Simulation summary

PBEsol run on Pt2Pd7 in P-62m, (10-10) surface, 6.6 Å film finished: density of states within about 0.2 eV of the Fermi level = 2.181 states/eV per atom
mBEEF run on pentatungsten trisilicide in C2/c, #15, point defect Re_{W} (6-fold site), 1 of 20 replaced (remark: doubtful: it includes the strain energy of another functional's geometry) finished: substitution energy = 0.11 eV